Simulation summary

gaseous YCl3(PMe3) by PBE0-D3(BJ) → Y-Cl bond length (central atom to ligand) 2.464 Å, Y-P bond length (central atom to ligand) 2.827 Å, intrinsic atomic orbital (IAO) charge of the central Y atom 1.09 e, QTAIM charge on the central Y 2.08 e
gaseous YCl3(NMe3) by PBE0-D3(BJ) → Y-Cl bond length (central atom to ligand) 2.466 Å, Y-N bond length (central atom to ligand) 2.402 Å, intrinsic atomic orbital (IAO) charge of the central Y atom 1.20 e, QTAIM charge on the central Y 2.13 e